Calculated properties

compound & case & theory & remark & result \\
\hline
Si(111) with an on-top H monolayer (one per top Si) plus an additional 3.5 HCl per nm² & recoil ejection of SiCl3 from the surface, kick along the outward normal to the group SiCl3 as a whole, which has 1 Si-Si bond to the surface and whose Si lies 1.10 Å below the highest atom, 1.15 nm² cell at 0 K & DFT-r2SCAN & Bader's method divides the host's own bonds unreliably & net atomic charge from Bader analysis of the Si atom about to be kicked 1.90 e; mean Bader charge on the bonded Si neighbors before the kick 0.09 e \\
HCl-modified H:Si0.5Ge0.5(100)-(2×1) (3.3 added HCl/nm², originally one H per dimer atom) & recoil ejection of SiCl3 from the surface, kick along the outward normal to the group SiCl3 as a whole, which has 1 Si-Ge bond to the surface and whose Si lies 1.19 Å below the highest atom, 1.22 nm² cell at 0 K & DFT-r2SCAN & Bader's method divides the host's own bonds unreliably & net atomic charge from Bader analysis of the Si atom about to be kicked 2.15 e; mean Bader charge on the bonded Ge neighbors before the kick 0.15 e \\